First-principles data

Task: estimate the r2SCAN result for LiSc3S4 [Cmmm].
Answer: crystal density 3.19 g/cc, formation energy ΔEcp relative to the most competing phases -2 meV/atom, cohesion energy 5.28 eV/atom and total DOS at the Fermi energy 0.36 per eV per atom

Q: What does r²SCAN+U give for GaCrO3 [C2/c]?
A: The crystal density is 5.35 g/cc and the formation energy ΔEcp relative to the most competing phases is 1 meV/atom.

Task: estimate the r2SCAN result for HgAl4As4S [R3m].
Answer: crystal density 4.55 g/cc, formation energy ΔEcp relative to the most competing phases 44 meV/atom and cohesion energy 3.51 eV/atom

Task: estimate the r²SCAN+rVV10 result for Nd3AlSe6 [Cmc2_1].
Answer: crystal density 5.56 g/cc and formation energy ΔEcp relative to the most competing phases 17 meV/atom

Task: estimate the HSE06 result for La5NiI5 [C2/m].
Answer: crystal density 5.94 g/cc and formation energy ΔEcp relative to the most competing phases 34 meV/atom

Task: estimate the r2SCAN result for BiAl(BO3)2 [R-3].
Answer: crystal density 5.76 g/cc, formation energy ΔEcp relative to the most competing phases 3 meV/atom and cohesion energy 6.01 eV/atom

Experimentally, Cl (Cmce) has a density of 2030 kg/m³ (orthorhombic).
Task: estimate the rev-vdW-DF2 result for Cl [Cmce].
Answer: crystal density 2.28 g/cc and formation energy ΔEcp relative to the most competing phases -205 meV/atom

Task: estimate the vdW-DF3-opt2 result for Nb2Te [P4/nmm].
Answer: crystal density 8.12 g/cc, formation energy ΔEcp relative to the most competing phases 8 meV/atom and total DOS at the Fermi energy 0.83 per eV per atom

Q: What does r2SCAN give for Sc6RuTe2 [P-62m]?
A: The crystal density is 5.23 g/cc, the formation energy ΔEcp relative to the most competing phases is -8 meV/atom, the cohesion energy is 4.68 eV/atom and the total DOS at the Fermi energy is 0.96 per eV per atom.

Task: estimate the r2SCAN result for Mg2InSbN4 [Pmn2_1].
Answer: crystal density 5.09 g/cc, formation energy ΔEcp relative to the most competing phases 7 meV/atom and cohesion energy 3.89 eV/atom

Q: What does r2SCAN give for Sc5Sn3 [P63/mcm]?
A: The crystal density is 5.15 g/cc, the formation energy ΔEcp relative to the most competing phases is -82 meV/atom, the cohesion energy is 4.47 eV/atom and the total DOS at the Fermi energy is 0.61 per eV per atom.

Task: estimate the r²SCAN+rVV10 result for Tb2MgNi2 [P4/mbm].
Answer: crystal density 7.71 g/cc, formation energy ΔEcp relative to the most competing phases 6 meV/atom and total DOS at the Fermi energy 0.72 per eV per atom

Task: estimate the r2SCAN result for Pr5Co2B6 [R-3m].
Answer: crystal density 6.80 g/cc, formation energy ΔEcp relative to the most competing phases 12 meV/atom and total DOS at the Fermi energy 0.28 per eV per atom

When Ba2InSbO6 (tetragonal) is measured, the density is 7.33 g/cm³.
Task: estimate the r2SCAN result for Ba2InSbO6 [Fm-3m].
Answer: crystal density 7.08 g/cc, formation energy ΔEcp relative to the most competing phases -73 meV/atom and cohesion energy 5.02 eV/atom

Task: estimate the r²SCAN+U result for Cs2NaFeF6 [Fm-3m].
Answer: crystal density 4.59 g/cc and formation energy ΔEcp relative to the most competing phases -33 meV/atom

Q: What does r²SCAN+U give for MnZr2O6 [C2/m]?
A: The crystal density is 5.73 g/cc and the formation energy ΔEcp relative to the most competing phases is 124 meV/atom.

Q: What does r²SCAN+rVV10 give for ordered Hg0.25Zn0.75Te [I-42m]?
A: The crystal density is 6.36 g/cc, the formation energy ΔEcp relative to the most competing phases is 5 meV/atom and the cohesion energy is 2.41 eV/atom.

Task: estimate the r2SCAN result for Al2GeS [I-42d].
Answer: crystal density 3.01 g/cc, formation energy ΔEcp relative to the most competing phases 41 meV/atom and cohesion energy 4.01 eV/atom

Experimentally, RbHSeO4 (III, triclinic, P1) has a density of 3.38 g/cm³ (298 K, X-ray).
Q: What does r²SCAN+rVV10 give for RbHSeO4 [P2_12_12_1]?
A: The crystal density is 3.54 g/cc, the formation energy ΔEcp relative to the most competing phases is -16 meV/atom and the cohesion energy is 3.70 eV/atom.

Q: What does r2SCAN give for PtAg2 [P-3m1]?
A: The crystal density is 13.94 g/cc, the formation energy ΔEcp relative to the most competing phases is 0 meV/atom, the cohesion energy is 3.86 eV/atom and the total DOS at the Fermi energy is 0.35 per eV per atom.

Task: estimate the r²SCAN+U result for InCr(BO3)2 [R-3].
Answer: crystal density 4.94 g/cc and formation energy ΔEcp relative to the most competing phases -1 meV/atom

Q: What does r²SCAN+rVV10 give for SrIn2O4 [Pnma]?
A: The crystal density is 6.87 g/cc, the formation energy ΔEcp relative to the most competing phases is -79 meV/atom and the cohesion energy is 4.95 eV/atom.

Q: What does r2SCAN give for Mg2ZrIn3 [Cmmm]?
A: The crystal density is 6.18 g/cc, the formation energy ΔEcp relative to the most competing phases is 8 meV/atom, the cohesion energy is 3.00 eV/atom and the total DOS at the Fermi energy is 0.31 per eV per atom.

Q: What does r²SCAN+rVV10 give for In6Se7 [P2_1/m]?
A: The crystal density is 6.16 g/cc, the formation energy ΔEcp relative to the most competing phases is 16 meV/atom, the cohesion energy is 3.32 eV/atom and the total DOS at the Fermi energy is 0.00 per eV per atom.

Q: What does r²SCAN+rVV10 give for RuGa2 [Fddd]?
A: The crystal density is 9.60 g/cc, the formation energy ΔEcp relative to the most competing phases is -85 meV/atom and the cohesion energy is 4.71 eV/atom.

Task: estimate the r²SCAN+rVV10 result for Na2MgTe2 [Ibam].
Answer: crystal density 3.53 g/cc, formation energy ΔEcp relative to the most competing phases 15 meV/atom and cohesion energy 2.89 eV/atom

Task: estimate the r²SCAN+rVV10 result for HfBi4 [P4/mcc].
Answer: crystal density 11.12 g/cc, formation energy ΔEcp relative to the most competing phases 118 meV/atom, cohesion energy 3.38 eV/atom and total DOS at the Fermi energy 0.70 per eV per atom

Q: What does r2SCAN give for ScZr3O [Pm-3m]?
A: The crystal density is 5.90 g/cc, the formation energy ΔEcp relative to the most competing phases is 147 meV/atom, the cohesion energy is 5.94 eV/atom and the total DOS at the Fermi energy is 1.02 per eV per atom.

Q: What does r2SCAN give for Y6CdTl5 [Cmmm]?
A: The crystal density is 8.61 g/cc, the formation energy ΔEcp relative to the most competing phases is 23 meV/atom, the cohesion energy is 3.48 eV/atom and the total DOS at the Fermi energy is 0.60 per eV per atom.

Task: estimate the r²SCAN+U result for Ba2GdMoO6 [C2/m].
Answer: crystal density 6.83 g/cc and formation energy ΔEcp relative to the most competing phases -18 meV/atom

Q: What does r2SCAN give for V2MoOs [Fm-3m]?
A: The crystal density is 11.63 g/cc, the formation energy ΔEcp relative to the most competing phases is -44 meV/atom, the cohesion energy is 6.11 eV/atom and the total DOS at the Fermi energy is 0.33 per eV per atom.

Task: estimate the r2SCAN result for Sc2SbS [R-3m].
Answer: crystal density 4.75 g/cc, formation energy ΔEcp relative to the most competing phases 76 meV/atom, cohesion energy 4.93 eV/atom and total DOS at the Fermi energy 0.47 per eV per atom